We ran r2SCAN shifted to the HSE06 gap on AmPbF7 in P2_1, #4 and found that its static refractive index n(0) is 1.76, its high-frequency dielectric constant is 3.10, its n at 589 nm is 2.34, its long-wavelength Δn is 0.046, its birefringence at 589 nm is 0.402 and its threshold energy for direct absorption of 1 per micrometer is 1.99 eV.